Computed values

formula  space group  functional  highest Γ-point phonon frequency of the simulation cell [1/cm]  energy relative to the composition-weighted average of MgCdSi2As4 and MgCdSi2Sb4 in their I-4 forms [meV atom⁻¹]
MgCdSi2SbAs3  P1  HSE06  388.2  14.82